{"compound": "Co1 Gd1 O6 Te1", "space_group": "No. 163", "method": "r2SCAN+SOC", "magnetic anisotropy constant [MJ/m³]": -0.069, "magnetic anisotropy energy [meV per magnetic atom]": -0.047}
{"compound": "Ir1 Mn1 Rh2", "space_group": "No. 119", "method": "r2SCAN+SOC", "magnetic anisotropy constant [MJ/m³]": -2.67, "magnetic anisotropy energy [meV per magnetic atom]": -0.92}
{"compound": "Fe5 Ni1 Ti6", "space_group": "No. 65", "method": "r2SCAN+SOC", "magnetic anisotropy constant [MJ/m³]": 0.039, "magnetic anisotropy energy [meV per magnetic atom]": 0.0064}
{"compound": "Fe1 Mn1 Ni14", "space_group": "No. 123", "method": "r2SCAN+SOC", "magnetic anisotropy constant [MJ/m³]": -0.12, "magnetic anisotropy energy [meV per magnetic atom]": -0.0079}
{"compound": "Rb2MnS2", "space_group": "Ibam", "method": "r2SCAN+SOC", "magnetic anisotropy constant [MJ/m³]": 0.0001, "magnetic anisotropy energy [meV per magnetic atom]": 0.0001}
{"compound": "Rb2GdInO4", "space_group": "P-3m1", "method": "r2SCAN+SOC", "magnetic anisotropy constant [MJ/m³]": 0.037, "magnetic anisotropy energy [meV per magnetic atom]": 0.030}
{"compound": "Te8 Ti3 V1", "space_group": "No. 166", "method": "r2SCAN+SOC", "magnetic anisotropy constant [MJ/m³]": -0.79, "magnetic anisotropy energy [meV per magnetic atom]": -1.7}
{"compound": "Co2 Ga1 Ru1 Sc4", "space_group": "No. 166", "method": "r2SCAN+SOC", "magnetic anisotropy constant [MJ/m³]": 0.10, "magnetic anisotropy energy [meV per magnetic atom]": 0.044}
{"compound": "Fe3 Ge1 Nb2", "space_group": "No. 194", "method": "r2SCAN+SOC", "magnetic anisotropy constant [MJ/m³]": -0.051, "magnetic anisotropy energy [meV per magnetic atom]": -0.0088}
{"compound": "As2 Fe2 Y1", "space_group": "No. 139", "method": "r2SCAN+SOC", "magnetic anisotropy constant [MJ/m³]": 0.57, "magnetic anisotropy energy [meV per magnetic atom]": 0.16}
{"compound": "VCrNi14", "space_group": "P4/mmm", "method": "r2SCAN+SOC", "magnetic anisotropy constant [MJ/m³]": 0.57, "magnetic anisotropy energy [meV per magnetic atom]": 0.10, "magnetic anisotropy field [T]": 2.6, "magnetic hardness parameter": 1.52, "bound on the energy product [kJ/m³]": 62}
{"compound": "ZrMnAs", "space_group": "I4/mmm", "method": "r2SCAN+SOC", "magnetic anisotropy constant [MJ/m³]": 0.0041, "magnetic anisotropy energy [meV per magnetic atom]": 0.0013}
{"compound": "Al5 Co1 Rh4", "space_group": "No. 123", "method": "r2SCAN+SOC", "magnetic anisotropy constant [MJ/m³]": -0.012, "magnetic anisotropy energy [meV per magnetic atom]": -0.0098}
{"compound": "Ni5 Pt6 W1", "space_group": "No. 71", "method": "r2SCAN+SOC", "magnetic anisotropy constant [MJ/m³]": 0.14, "magnetic anisotropy energy [meV per magnetic atom]": 0.047}
{"compound": "Mg2 Mn1 Pd5", "space_group": "No. 55", "method": "r2SCAN+SOC", "magnetic anisotropy constant [MJ/m³]": 0.036, "magnetic anisotropy energy [meV per magnetic atom]": 0.027}
{"compound": "F4 Fe1", "space_group": "No. 14", "method": "r2SCAN+SOC", "magnetic anisotropy constant [MJ/m³]": 0.14}
{"compound": "Mn4Ir2GaSi", "space_group": "P-4m2", "method": "r2SCAN+SOC", "magnetic anisotropy constant [MJ/m³]": 3.06, "magnetic anisotropy energy [meV per magnetic atom]": 0.51}
{"compound": "Co2 Te1 Y2", "space_group": "No. 194", "method": "r2SCAN+SOC", "magnetic anisotropy constant [MJ/m³]": -0.011, "magnetic anisotropy energy [meV per magnetic atom]": -0.0040}
{"compound": "Fe4Ni5", "space_group": "I4/mmm", "method": "r2SCAN+SOC", "magnetic anisotropy constant [MJ/m³]": 0.60, "magnetic anisotropy energy [meV per magnetic atom]": 0.042, "magnetic anisotropy field [T]": 0.83, "magnetic hardness parameter": 0.48, "bound on the energy product [kJ/m³]": 652}
{"compound": "La2 Ni1 Rh4 Sb3", "space_group": "No. 115", "method": "r2SCAN+SOC", "magnetic anisotropy constant [MJ/m³]": -0.11, "magnetic anisotropy energy [meV per magnetic atom]": -0.14}
{"compound": "In5 Mn1 Zr1", "space_group": "No. 123", "method": "r2SCAN+SOC", "magnetic anisotropy constant [MJ/m³]": -1.25, "magnetic anisotropy energy [meV per magnetic atom]": -1.2}
{"compound": "Sc2Mn3Co", "space_group": "Cmcm", "method": "r2SCAN+SOC", "magnetic anisotropy constant [MJ/m³]": 1.10, "magnetic anisotropy energy [meV per magnetic atom]": 0.16}
{"compound": "Ni3 S2 Tl2", "space_group": "No. 166", "method": "r2SCAN+SOC", "magnetic anisotropy constant [MJ/m³]": -2.65, "magnetic anisotropy energy [meV per magnetic atom]": -0.67, "spin magnetisation [T]": 0.07}
{"compound": "Ge2 Ti1 Y2", "space_group": "No. 127", "method": "r2SCAN+SOC", "magnetic anisotropy constant [MJ/m³]": -0.021, "magnetic anisotropy energy [meV per magnetic atom]": -0.015}